Computed values

Calculations on Si3GeSn2 (space group Cm) with GGA-PBEsol yield a near-Fermi-level density of states (DOS, window half-width ≈ 0.2 eV) of 0.105 states/eV per atom.
With GGA-PBE, we obtain for Sr3Zr2NbO9 (space group P-3m1) (remark: doubtful: the cell and its end members may not have kept one structure) a mixing enthalpy with respect to Pm-3m SrNbO3 and Pm-3m SrZrO3 of 18.23 meV atom⁻¹.